cubic Al1 H6 Na1 Ru1 in F-43m, #216
functional: DFT-r2SCAN
remark: the crystal is unstable
reaction energy for H2 evolution: -1.06 eV per molecule

cubic Ca1 H6 Ru1 Sr1 in F-43m, #216
functional: DFT-r2SCAN
remark: the crystal is unstable
reaction energy for H2 evolution: 2.03 eV per molecule

orthorhombic Be1 H4 Mg1 in Pnma, #62
functional: DFT-r2SCAN
remark: the crystal is unstable
reaction energy for H2 evolution: 0.12 eV per molecule

cubic Ge1 H6 K2 in Fm-3m, #225
functional: DFT-r2SCAN
remark: the crystal is unstable
reaction energy for H2 evolution: -0.78 eV per molecule

orthorhombic H4 Li1 Na2 Rh1 in Cmcm, #63
functional: DFT-r2SCAN
remark: the crystal is unstable
reaction energy for H2 evolution: 1.23 eV per molecule

cubic H6 K2 Li1 Rh1 in Fm-3m, #225
functional: DFT-r2SCAN
remark: the crystal is unstable
reaction energy for H2 evolution: 1.21 eV per molecule

cubic LaH2
functional: DFT-r2SCAN
reaction energy for H2 evolution: 2.21 eV per molecule
first-step weight loss due to H2 release: 1.43 %

cubic H16 Tb1 Y7 in Fm-3m, #225
functional: DFT-r2SCAN
reaction energy for H2 evolution: 2.39 eV per molecule
first-step weight loss due to H2 release: 0.29 %